Computed values

With RPBE, we obtain for a (111)-oriented surface of CaF2-type NiSi$_{2}$ (18.7 Å film) a density of states within about 0.2 eV of the Fermi level of 0.306 states/eV per atom.
Calculations on a 2D form of Sb$_{4}$SSe$_{3}$Te$_{2}$ [Cm] (1 layer) with LDA yield a hole mass (harmonic mean over directions) of 0.526 m_e.
With LDA, we obtain for a (110)-oriented surface of CsCl-type YAu (12.7 Å film) a density of states within about 0.2 eV of the Fermi level of 0.733 states/eV per atom.
Calculations on a 2D form of Bi$_{5}$SbTe$_{2}$Se$_{7}$ with LDA (remark: doubtful: it includes the strain energy of another functional's geometry) yield a formation energy of -0.19 eV per atom.
Calculations on a neutral Mo antisite on the W site in ordered W$_{0.5}$Mo$_{0.5}$O$_{3}$ [P4mm] (32-atom cell) with HSE06 yield a theoretical widest gap near the Fermi level of 1.107 eV and a theoretical gap between filled and empty levels of 1.107 eV.
Calculations on TaNbS$_{2}$Te$_{2}$ [P-6m2] with PBE+D3(BJ) yield a density of states within about 0.4 eV of the Fermi level of 0.747 states/eV per atom.
Calculations on Hg$_{4}$SeTe$_{2}$S [Pm] with r²SCAN (remark: doubtful: it includes the strain energy of another functional's geometry) yield an energy of mixing from Hg4SeTe3 and Hg4SeS3 in the Pmm2 structure of 8.842 meV/atom.
Calculations on a neutral Fe vacancy in R-phase BiFeO$_{3}$ (30-atom cell) with PBEsol yield a theoretical widest gap near the Fermi level of 0.262 eV and a theoretical gap between filled and empty levels of 0.000 eV.
Calculations on a (11-20)-oriented surface of NiPd [R-3m] (5.3 Å film) with PBE yield a surface energy of 1.87 J/m².
Calculations on a 2D form of ordered Cd$_{0.5}$Zn$_{0.5}$Cl$_{2}$ with PBE+D4+U yield an electron affinity of 3.85 eV.
Calculations on a neutral N vacancy in Ti2NO [R-3m] (28-atom cell) with PBEsol yield a mean outward shift of the defect site's first shell of neighbours of 0.005 Å and a largest shift of a host atom of 0.053 Å.
Calculations on a (0001)-oriented surface of Zr$_{3}$Al [P6$_{3}$/mmc] (7.5 Å film) with AM05 yield a density of states within about 0.2 eV of the Fermi level of 1.763 states/eV per atom.
Calculations on a 2D form of β-MoTe$_{2}$ (1 layer) with LDA (remark: doubtful: the average over energy may be far from the value at the Fermi level itself, and can even change the other way) yield a density of states within about 0.2 eV of the Fermi level of 0.236 states/eV per atom.
With LDA, we obtain for a (110)-oriented surface of zinc-blende AlP (9.6 Å film) an electron affinity of 4.94 eV.
With PBE, we obtain for a neutral Cd vacancy (next to 4 Se) in ordered CdS$_{0.2}$Se$_{0.8}$ [Imm2] (30-atom cell, from the pure elements) a formation energy of 3.37 eV.
Calculations on the (010) surface of Al2InGa2P3As2 [Cm] (4.0 Å film) with PBE yield a mean distance to the nearest neighbour of 2.360 Å, a distance between the film's outermost nuclei of 2.866 Å and a shortest distance between two atoms of 2.306 Å.
Calculations on Na3AgLi4S4 [P-43m] with PET-OMAD-S (machine-learned potential) yield a bulk modulus of 36 GPa.
With r²SCAN, we obtain for the (111) surface of diamond-cubic Ge [Fd-3m] (6.7 Å film, hydrogen-capped) an electron affinity of 4.01 eV.
Calculations on a neutral As vacancy in Ca$_{2}$AsCl [P3m1] (36-atom cell) with PBEsol yield a net spin moment of the cell of 0.998 μB and a largest spin moment on one atom of 0.027 μB.
Calculations on Se substituting for S (site 2 of 3) in Sb2STe2 [P3m1] (1 in 9) with HSE06 yield a theoretical gap between filled and empty levels of 0.142 eV.
Measurements on InSb (F-43m) find an ionisation energy of 4.8 eV (photoemission threshold). With PBE, we obtain for a (10-10)-oriented surface of wurtzite InSb [P6$_{3}$mc] (4.0 Å film) an ionization potential of 4.83 eV.
Calculations on a neutral Si vacancy in FeB-type LaSi (32-atom cell) with PBEsol yield a largest shift of a host atom of 0.096 Å.
With PBE+D4, we obtain for a (110)-oriented surface of BaSrF$_{2}$Cl$_{2}$ [Imma] (8.6 Å film) an electron affinity of 1.34 eV.
Calculations on a neutral Se vacancy (5-fold site) in Ni$_{6}$MnSe$_{8}$ [Fm-3m] (30-atom cell) with PBEsol yield a density of states within about 0.4 eV of the Fermi level of 0.834 states/eV per atom, a spin polarisation near the Fermi level of 7.20 % and a largest spin moment on one atom of 3.136 μB.